{"formula": "orthorhombic strontium orthostannate", "sg": "Cmce", "xc": "SCAN+rVV10", "atomic volume [A^3/atom]": 14.8}
{"formula": "CuAu-ordered InGaSb2", "case": "1/1 superlattice", "xc": "r²SCAN", "atomic volume [A^3/atom]": 32.0}
{"formula": "Be2CdHgSe4", "sg": "I-4", "xc": "r²SCAN", "atomic volume [A^3/atom]": 22.3}
{"formula": "tetragonal Ag2ZnSn intermetallic", "sg": "I-4m2", "xc": "PBEsol", "atomic volume [A^3/atom]": 17.9}
{"formula": "trigonal Al3PAs2", "sg": "P3m1", "case": "-1% uniaxial strain parallel to [1-100]", "xc": "PBEsol", "atomic volume [A^3/atom]": 22.0}
{"formula": "rhombohedral WSTe", "sg": "R3m", "case": "+1% equibiaxial strain in (0001)", "xc": "SevenNet-0+D3(BJ) (machine-learned potential)", "atomic volume [A^3/atom]": 20.4}
{"formula": "Nb4Ru", "sg": "R-3m", "xc": "HISS", "atomic volume [A^3/atom]": 16.7}
{"formula": "TiNb2Sn", "sg": "Ama2", "xc": "PBEsol", "atomic volume [A^3/atom]": 17.9}
{"formula": "Au4Ca4BiSb3", "sg": "P-43m", "xc": "r²SCAN", "atomic volume [A^3/atom]": 26.2}
{"formula": "orthorhombic CsPSSe2", "sg": "Immm", "case": "+1.6% uniaxial strain parallel to [100]", "xc": "HSE06", "atomic volume [A^3/atom]": 36.3}
{"formula": "hexagonal SrAl2As2 (strontium aluminum arsenide)", "sg": "P63/mmc", "xc": "PBEsol+D3", "atomic volume [A^3/atom]": 24.0}
{"formula": "monoclinic NiPt2Au9 intermetallic", "sg": "C2/m", "case": "+3% equibiaxial strain in (001)", "xc": "HSE12", "atomic volume [A^3/atom]": 16.9}